First-principles data

CaPb3Se4 (space group Cmmm) by SCAN → mean atomic volume 28.6 A^3/atom
BN (space group P-6m2), +1.5% uniaxial strain along [0001] by LDA → frequency of the lowest Γ-point optical mode (negative values denote imaginary frequencies) 50.27 1/cm